Simulation summary

Q: What does LAK on r2SCAN geometries give for an O atom (neighbours Ga at 1.82 Å (which has 4 O), Zn at 1.92 Å (4 O), Zn at 1.99 Å (4 O); 2.47 Å from the defect) at interstitial H (charge -1; as H on metal; nearest metals Zn at 1.7 Å, In at 2.0 Å, Ga at 2.4 Å, Zn at 3.0 Å and Ga at 3.1 Å) in amorphous InGaZnO4 (cooled at 3 K/ps) (remark: such values missed their lab check; a learned potential made the glass; usually not the lowest form at this charge)?
A: The ¹⁷O quadrupolar coupling constant C_Q is 4.41 MHz and the EFG asymmetry parameter η is 0.39.